First-principles data

monoclinic Al₇Rh₂Ru₅ in #10, Si_Al center (site 3 of 4), site fraction 1/14 by PBEsol -> DOS near EF (about ±0.4 eV) 0.559 states/eV per atom
tetragonal Ir₅NbTa₄ in #123, Ti_Ta center (site 2 of 2), site fraction 1/16 by r2SCAN+SOC -> DOS near EF (about ±0.4 eV) 0.781 states/eV per atom
VTe₅, Br_Te center (6-fold site) in a sheet, site fraction 1/30 by HSE06 -> DOS near EF (about ±0.4 eV) 0.198 states/eV per atom, spin polarisation near the Fermi level 47.02 %, net magnetic moment of the simulation cell (spin only) 7.226 μ_B, maximum local spin moment 2.110 μ_B
monoclinic SnAg₂Sb in #11, Sn_Ag[0] center (site 2 of 2), calculated in a cell of 32 atoms by PBEsol -> DOS near EF (about ±0.4 eV) 0.377 states/eV per atom
MnFe2Ge3 in Cmmm, In substituting for Ge (site 2 of 2), 1 in 18 by PBEsol -> DOS near EF (about ±0.4 eV) 0.636 states/eV per atom, spin polarisation near the Fermi level -42.47 %, net magnetic moment of the simulation cell (spin only) 28.21 μ_B, maximum local spin moment 1.981 μ_B
Ti6Sn2O in Fm-3m by LDA -> DOS near EF (about ±0.4 eV) 1.160 states/eV per atom
rhombohedral Pt₃Y₈PSe₄ in #166, Pb_Pt center, site fraction 1/6 by AM05 -> DOS near EF (about ±0.4 eV) 0.594 states/eV per atom
tetragonal AgCsCl₃ in #139, Ag_Cl[0] center (5-fold site), calculated in a cell of 40 atoms by HSE06 -> DOS near EF (about ±0.4 eV) 0.212 states/eV per atom
Nb3Mo3Al2C4 in P3m1 by PBEsol -> DOS near EF (about ±0.4 eV) 0.535 states/eV per atom
orthorhombic Sn₅Ge₉ in #44 by rev-vdW-DF2 -> DOS near EF (about ±0.4 eV) 0.116 states/eV per atom
2H-TaSe2 in P63/mmc by rev-vdW-DF2 -> DOS near EF (about ±0.4 eV) 0.665 states/eV per atom
rhombohedral AlGa₈Ni₆ in #148, Ge_Ga center (6-fold site), site fraction 1/16 by r2SCAN+rVV10 -> DOS near EF (about ±0.4 eV) 0.260 states/eV per atom